Simulation summary

Task: estimate the r2SCAN+rVV10 result for a freestanding ZrO2 membrane with (100) faces and 6 cation layers, derived from the polar oIII polymorph (Pca2_1) (polar axis c, 1×2 cell, bare, doped with 2 Al for Zr and 1 O vacancy per 51 Å² cell, dopants in the outermost cation layer) (remark: not checked against measurements).
Answer: mean effective coordination number of Al 4.35, mean bond length of Al 1.823 Å, mean Bader charge of Al 2.49 e, shortest distance from Al to Al 3.56 Å, shortest distance from Al to O vacancy 2.58 Å and mean change in the bond vectors far from the dopants 0.01 Å

Q: What does r2SCAN+rVV10 give for a freestanding HfO2 membrane with (001) faces and 6 cation layers, derived from the polar oIII polymorph (Pca2_1) (polar axis c, 1×2 cell, with 2 × (OH⁻ added on the positive face and H⁺ added on the negative face), doped with 1 Al for Hf and 1 interstitial H per 52 Å² cell, dopants in the outermost cation layer at the polarization's positive face) (remark: not checked against measurements)?
A: The mean effective coordination number of Al is 4.9, the mean bond length of Al is 1.866 Å, the mean Bader charge of Al is 2.50 e, the shortest distance from Al to H is 2.24 Å and the mean change in the bond vectors far from the dopants is 0.00 Å.